First-principles data

Formula	Space group	System	Theory	Remark	Result
Mg2Hf5O12	P-1, No. 2	-	r²SCAN	-	bulk modulus K 181 GPa
Cs3WAsSe3	Pnma, No. 62	-	HSE06	-	theoretical smallest direct gap 2.15 eV; bandgap calculated with spin–orbit coupling (SOC) 2.12 eV
(110)-oriented Ba4Ga8Ge15 surface	I-42m, No. 121	-	r²SCAN	may be polar	γ_surf 0.91 J m⁻²
chalcopyrite BeSiAs2	I-42d, No. 122	-	r²SCAN	-	net magnetic moment μ 0.00 μB/atom
Ru5OsAl7	I4mm	-	r²SCAN	-	shear modulus 118 GPa; elastic modulus (E) 300 GPa
Zr3AsN3	P-31m	(2-1-11) surface	r²SCAN	-	electron work function 4.80 eV
B2 HfCo	Pm-3m	(210) surface	r²SCAN	-	electron work function 3.91 eV
GaBS2	P63mc, No. 186	-	r2SCAN+rVV10	-	formation energy from the elements -0.40 eV atom⁻¹
Na2Mo2O7	C2/m	-	PBEsol	-	net magnetic moment μ 0.00 μB/atom
Sc2TaN3	P63/mmc, No. 194	-	r²SCAN	-	net magnetic moment μ 0.00 μB/atom
LiCuMg11Zn15Te27	R3m, No. 160	-	r²SCAN	-	formation energy from the elements -0.73 eV atom⁻¹
CsCuMgAl4Ge4S12	I-4, No. 82	-	r2SCAN+rVV10	-	density ρ 3.17 g/cm^3; cohesion energy 4.20 eV atom⁻¹